Relaxed structures from a DFT study of an ordered monolayer of the carboxylic acid C9H18O2 (R-COOH → RCOO* + ½ H2, R = octyl) on bare NiAl(110)

They can include metastable forms, forms that only their symmetry keeps from distorting, and reference structures, such as a clean host or a free molecule. Many lattices were held, and may come from another functional. Learned potentials proposed many of the starting structures, and made any amorphous part.

A slab (8 Al, 9 C, 17 H, 8 Ni and 2 O atoms), relaxed in rev-vdW-DF2 with the first 8 atoms held:
44
Lattice="5.7149 0 0 0 4.0411 0 0 0 36" pbc="T T F"
Al 1.429 0 1
Al 4.286 0 1
Ni 0 2.021 1
Ni 2.857 2.021 1
Ni 0 0 3.021
Ni 2.857 0 3.021
Al 1.429 2.021 3.021
Al 4.286 2.021 3.021
Ni 0.002 2.02 5.048
Al 1.422 4.039 5.009
Al 4.294 4.039 5.019
Ni 2.855 2.018 5.095
Ni 0.016 4.032 6.907
Ni 2.845 4.037 6.854
Al 4.304 2.002 7.32
Al 1.415 2.005 7.379
O 4.003 2.107 9.192
O 1.745 2.117 9.26
C 2.893 2.237 9.815
H 4.669 3.881 11.126
C 2.943 2.592 11.28
H 2.175 3.371 11.446
H 5.051 2.229 11.584
C 4.323 3.041 11.757
H 2.589 1.711 11.853
H 0.39 0.641 13.082
C 4.332 3.452 13.228
H 3.623 0.246 13.389
H 0.705 3.017 13.587
C 0.005 3.864 13.723
H 3.955 2.617 13.852
H 1.812 1.485 15.044
C 0.026 0.269 15.184
H 5.046 1.12 15.319
H 2.114 3.86 15.546
C 1.416 0.668 15.681
H 5.345 3.495 15.821
H 3.239 2.34 16.992
C 1.44 1.116 17.144
H 0.734 1.957 17.275
H 3.538 0.686 17.569
C 2.832 1.53 17.621
H 1.057 0.297 17.782
H 2.816 1.891 18.661

A slab (8 Al, 9 C, 17 H, 8 Ni and 2 O atoms), relaxed in rev-vdW-DF2 with the first 8 atoms held:
44
Lattice="-2.8575 4.0411 0 -2.8575 -4.0411 0 0 0 36" pbc="T T F"
Ni -2.857 -2.02 1
Al -4.286 0 1
Al -1.429 0 1
Ni -2.857 2.021 1
Al -1.429 -2.021 3.021
Ni -2.857 0 3.021
Ni 0 0 3.021
Al -1.429 2.021 3.021
Ni -2.86 -2.025 5.037
Al -4.283 -0.003 5.018
Al -1.431 -0.005 5.01
Ni -2.854 2.019 5.135
Ni -2.867 -4.024 6.883
Ni -2.848 -0.041 6.895
Al -4.294 1.988 7.359
Al -1.42 2.001 7.391
O -3.991 2.12 9.232
O -1.732 2.154 9.268
C -2.875 2.314 9.826
H -2.042 -0.402 11.128
H -5.224 -0.224 11.186
C -2.899 2.845 11.235
C -1.438 -1.013 11.823
H -1.952 -1.991 11.877
H -2.263 2.196 11.866
H -3.425 0.419 13.125
H -0.9 0.619 13.139
C -1.407 -0.365 13.206
C -2.796 -0.178 13.815
H -3.296 -1.164 13.897
H -0.785 -0.973 13.893
H -4.793 1.263 15.128
H -2.277 1.48 15.103
C -2.769 0.491 15.188
C -4.154 0.668 15.81
H -4.647 -0.32 15.895
H -2.131 -0.101 15.872
H -3.311 -1.944 17.134
H -3.629 2.324 17.094
C -4.122 1.337 17.185
C -2.655 -2.532 17.797
H -3.485 0.742 17.865
H -3.141 -3.51 17.957
H -2.612 -2.019 18.771

A slab (8 Al, 9 C, 17 H, 8 Ni and 2 O atoms), relaxed in rev-vdW-DF2 with the first 8 atoms held:
44
Lattice="-2.8575 4.0411 0 -2.8575 -4.0411 0 0 0 36" pbc="T T F"
Ni -2.857 -2.02 1
Al -4.286 0 1
Al -1.429 0 1
Ni -2.857 2.021 1
Al -1.429 -2.021 3.021
Ni -2.857 0 3.021
Ni 0 0 3.021
Al -1.429 2.021 3.021
Ni -2.857 -2.021 5.045
Al -4.284 0 5.006
Al -1.43 -0.001 5.02
Ni -2.859 2.021 5.131
Ni -5.696 0.024 6.885
Ni -2.872 -0.035 6.892
Al -1.42 1.993 7.344
Al -1.431 -2.023 7.395
O -1.713 2.054 9.21
O -3.972 2.12 9.284
C -2.82 2.185 9.84
H -5.386 -0.434 11.342
C -2.733 2.516 11.307
H -3.57 -2.251 11.419
H -3.723 2.364 11.769
C -1.621 1.768 12.046
H -1.906 0.703 12.152
H -3.854 -0.619 13.283
C -4.169 -1.673 13.417
H -2.188 -2.531 13.522
H -2.23 2.404 14.035
C -3.079 -2.431 14.173
H -0.561 0.575 14.376
H -2.322 -0.729 15.27
C -2.669 -1.759 15.483
H -3.544 1.419 15.601
H -3.559 -1.646 16.132
C -4.438 1.528 16.246
H -4.783 0.497 16.455
H -0.821 -0.815 17.347
C -4.038 2.202 17.559
H -2.048 1.323 17.73
H -2.078 -1.72 18.192
C -2.97 1.426 18.326
H -3.319 0.408 18.567
H -2.704 1.921 19.273

A slab (20 Al, 18 C, 34 H, 20 Ni and 4 O atoms), relaxed in rev-vdW-DF2 with the first 20 atoms held:
96
Lattice="2.8575 8.0821 0 -5.7149 4.0411 0 0 0 36" pbc="T T F"
Ni -2.857 2.021 1
Ni 0 2.021 1
Al -4.286 4.041 1
Al -1.429 4.041 1
Al 1.429 4.041 1
Ni -2.857 6.062 1
Ni 0 6.062 1
Al -1.429 8.082 1
Al 1.429 8.082 1
Ni -2.858 10.103 1
Ni 0 0 3.021
Al -1.429 2.021 3.021
Ni -2.857 4.041 3.021
Ni 0 4.041 3.021
Al -4.286 6.062 3.021
Al -1.429 6.062 3.021
Al 1.429 6.062 3.021
Ni -2.857 8.082 3.021
Ni 0 8.082 3.021
Al -1.429 10.103 3.021
Al -4.277 4.044 5.034
Al -1.435 4.046 5.009
Al 1.423 4.044 5.034
Ni -2.863 6.058 5.024
Ni 0.007 6.068 5.021
Al -1.416 8.083 5.01
Al 1.421 8.083 5.02
Ni -2.854 2.023 5.078
Ni -0.015 2.029 5.124
Ni -2.849 10.098 5.122
Ni -2.824 4.04 6.932
Ni -0.039 4.066 6.896
Ni -2.83 8.071 6.875
Ni 0.001 8.101 6.926
Ni 2.84 8.087 6.877
Al -1.423 6.077 7.191
Al -4.25 6.077 7.317
Al -1.435 2.023 7.438
Al 1.389 6.076 7.364
Al -1.414 10.139 7.368
O 1.688 5.812 9.231
O -4.509 6.095 9.187
O -1.774 9.996 9.224
O -1.044 1.896 9.311
C 0.12 1.867 9.843
C -2.886 9.719 9.798
H -1.928 7.275 10.581
H -4.221 3.86 10.876
H -0.761 8.524 11.021
C -2.826 9.151 11.191
C 0.253 1.538 11.308
H -3.315 5.29 11.335
C -1.73 8.081 11.313
H -3.82 8.751 11.444
H -0.676 1.039 11.631
C -4.224 4.713 11.578
H 0.311 2.491 11.872
H -2.617 9.98 11.895
H -0.65 5.657 12.158
H -3.067 2.396 12.485
H 0.451 6.967 12.598
C -1.642 7.5 12.722
C -0.508 6.486 12.88
H -2.031 3.741 12.964
C -4.147 4.194 13.012
H -2.603 7.021 12.993
C -2.98 3.226 13.214
H -5.095 3.685 13.279
H -1.499 8.321 13.451
H -4.057 5.042 13.719
H 0.655 4.106 13.799
H 0.992 8.912 14.086
H 1.709 5.456 14.237
C -0.403 5.93 14.301
C 0.756 4.956 14.505
H -0.789 2.15 14.556
C -2.893 2.655 14.629
H -1.354 5.43 14.571
C -1.748 1.659 14.812
H -0.995 10.244 14.886
H -0.296 6.772 15.013
H -2.779 3.483 15.357
H -3.726 6.655 15.464
H 2.266 7.337 15.69
C 0.852 4.419 15.934
H -2.721 8.04 15.943
C -3.675 7.523 16.145
H -0.088 3.896 16.188
H -5.249 4.629 16.205
C 1.198 9.164 16.226
C 2.355 8.18 16.397
H 0.242 8.666 16.475
H 0.924 5.272 16.634
H -1.553 1.91 16.951
H -3.637 7.137 17.175
H 2.387 7.761 17.415

A slab (20 Al, 18 C, 34 H, 20 Ni and 4 O atoms), relaxed in rev-vdW-DF2 with the first 20 atoms held:
96
Lattice="-8.5724 8.0821 0 -2.8575 -4.0411 0 0 0 36" pbc="T T F"
Ni -2.857 -2.02 1
Al -4.286 0 1
Al -1.429 0 1
Ni -8.572 2.021 1
Ni -5.715 2.021 1
Ni -2.858 2.021 1
Al -10.001 4.041 1
Al -7.144 4.041 1
Al -4.286 4.041 1
Ni -8.572 6.062 1
Al -4.286 -2.021 3.021
Al -1.429 -2.021 3.021
Ni -5.715 0 3.021
Ni -2.857 0 3.021
Ni 0 0 3.021
Al -7.144 2.021 3.021
Al -4.286 2.021 3.021
Ni -8.572 4.041 3.021
Ni -5.715 4.041 3.021
Al -7.144 6.062 3.021
Ni -2.856 -2.021 5.029
Al -7.148 0.005 5.022
Al -4.281 0.001 5.047
Al -1.426 0 5.012
Ni -8.59 2.015 5.028
Ni -5.7 2.026 5.033
Al -10.008 4.041 5.045
Al -7.143 4.037 5.025
Ni -2.845 2.021 5.152
Ni -8.587 6.06 5.154
Ni -5.74 0.021 6.904
Ni -2.805 -0.037 6.915
Ni -0.039 0.035 6.922
Ni -8.561 4.025 6.907
Ni -5.718 4.045 6.93
Al -7.148 2.024 7.179
Al -4.316 2.008 7.317
Al -7.117 6.08 7.346
Al -4.276 -1.994 7.431
Al -10.007 6.043 7.452
O -4.081 1.988 9.184
O -7.354 6.022 9.219
O -4.682 -1.928 9.302
O -9.612 5.929 9.328
C -2.982 2.01 9.843
C -8.452 5.942 9.873
H -6.214 0.791 11.26
C -3.076 1.838 11.33
H -11.316 4.059 11.322
C -8.358 5.933 11.374
H -2.481 0.939 11.569
H -4.126 1.629 11.569
H -7.302 5.779 11.648
H -1.398 -0.78 11.78
H -8.955 5.093 11.775
H -4.404 -0.762 11.86
C -8.876 7.272 11.928
C -5.427 -1.031 12.177
C -6.334 0.202 12.19
H -4.537 3.925 12.211
H -6.708 2.964 12.626
H -2.923 -2.474 13.19
H -5.34 -1.397 13.214
C -6.044 1.061 13.424
C -8.534 7.504 13.4
H -4.967 1.317 13.459
H -7.943 2.088 13.542
C -6.864 2.342 13.53
H -10.295 3.39 13.537
H -1.549 0.823 13.795
C -3.304 -3.253 13.88
H -7.226 5.037 14.033
H -8.978 6.706 14.024
H -6.223 0.445 14.328
H -5.44 3.42 14.75
C -6.514 3.149 14.781
C -7.352 4.414 14.936
H -2.958 -0.751 14.97
H -8.421 4.132 14.965
C -2.91 -2.886 15.31
H -10.383 5.133 15.422
H -4.476 -1.414 15.582
C -3.375 -1.48 15.694
H -6.637 2.51 15.677
H -0.475 0.417 16.018
C -7.003 5.231 16.179
H -5.948 5.551 16.159
H -7.625 6.137 16.26
H -3.047 1.092 16.725
C -2.992 -1.055 17.11
H -7.153 4.639 17.097
H -1.894 -1.123 17.226
H -4.561 0.436 17.385
C -3.462 0.362 17.441
H -3.42 -1.771 17.836
H -3.155 0.67 18.452

A slab (20 Al, 18 C, 34 H, 20 Ni and 4 O atoms), relaxed in rev-vdW-DF2 with the first 20 atoms held:
96
Lattice="2.8575 8.0821 0 -5.7149 4.0411 0 0 0 36" pbc="T T F"
Ni -2.857 2.021 1
Ni 0 2.021 1
Al -4.286 4.041 1
Al -1.429 4.041 1
Al 1.429 4.041 1
Ni -2.857 6.062 1
Ni 0 6.062 1
Al -1.429 8.082 1
Al 1.429 8.082 1
Ni -2.858 10.103 1
Ni 0 0 3.021
Al -1.429 2.021 3.021
Ni -2.857 4.041 3.021
Ni 0 4.041 3.021
Al -4.286 6.062 3.021
Al -1.429 6.062 3.021
Al 1.429 6.062 3.021
Ni -2.857 8.082 3.021
Ni 0 8.082 3.021
Al -1.429 10.103 3.021
Ni 0.013 2.004 5.005
Al -1.407 4.038 5.045
Al -4.276 8.079 5.017
Al -1.439 8.084 5.037
Al 1.393 8.098 4.964
Ni -2.892 2.05 5.073
Al -4.281 4.045 5.057
Ni -2.842 6.055 5.126
Ni 0.03 6.062 5.144
Ni -2.868 10.109 5.092
Ni 2.699 8.048 6.841
Ni 0.075 4.015 6.94
Ni -2.795 4.052 6.945
Ni 0.013 8.126 6.9
Ni -2.883 8.076 6.958
Al -1.396 2.031 7.161
Al -4.324 6.043 7.243
Al -1.383 6.094 7.295
Al -1.426 10.069 7.346
Al 1.432 6.035 7.475
O -3.689 4.745 8.742
O -1.2 6.147 9.181
O -1.394 10.693 9.192
O 1.051 6.267 9.351
C -4.136 3.832 9.543
C -0.129 6.396 9.836
H 0.626 2.236 10.432
H -0.716 1.082 10.46
H -1.803 8.354 10.645
C -4.501 4.248 10.937
C 0.214 1.372 10.985
C -0.28 6.933 11.237
H -3.562 4.562 11.431
H -2.44 6.908 11.43
H 0.572 7.613 11.417
C -1.616 7.644 11.472
H -2.034 11.451 11.473
H -0.147 6.093 11.947
H -0.737 3.788 11.99
H -2.053 2.608 12.078
H -3.249 9.722 12.232
C -0.087 1.771 12.427
C -1.1 2.908 12.557
C -1.639 8.392 12.804
H -0.83 9.15 12.805
H -4.857 6.112 12.922
H -0.456 0.889 12.989
C -2.971 9.085 13.095
H -3.772 8.323 13.175
H -1.401 7.698 13.633
H -1.965 5.339 13.653
H -3.307 4.19 13.768
H 1.161 7.24 13.91
C -1.349 3.294 14.017
C -2.326 4.452 14.212
H -2.144 10.698 14.278
C -2.932 9.923 14.375
H -0.383 3.556 14.49
H -1.724 2.408 14.566
C 1.459 6.557 14.729
H 0.66 5.791 14.791
H -2.617 9.281 15.221
H -3.086 6.908 15.356
H -4.468 5.794 15.474
H -0.101 8.743 15.616
C -2.525 4.824 15.682
C -3.465 6.013 15.878
C 1.515 7.338 16.043
H 2.317 8.097 15.978
H -1.541 5.048 16.134
H -2.916 3.945 16.227
C 0.191 8.018 16.394
H -0.623 7.28 16.48
H -3.583 6.269 16.942
H 1.812 6.653 16.858
H 0.252 8.56 17.351
